DFT results

Task: estimate the HSE06 result for ordered In0.375Ga0.5Al0.125N (R3m, #160).
Answer: calculated largest gap near E_F 1.353 eV and calculated highest occupied to lowest unoccupied eigenvalue gap 1.353 eV

Q: What does HSE06 give for Cr replacing Si in CoNiSi (Pnma, #62) (1 out of 8) (remark: doubtful: the average over energy may be far from the value at the Fermi level itself, and can even change the other way)?
A: The density of electronic states g(E) within roughly 0.4 eV on either side of the Fermi level is 0.472 states/eV per atom.